Computed values

formula, space group, method, remark, energy of formation [eV/atom]
Mg2Au3Ag3, Immm, r2SCAN-L, doubtful: it includes the strain energy of another functional's geometry, -0.24
Rb2KRhCl6, P-3m1, PET-OMat-S+D3(BJ) (machine-learned potential), -, -1.71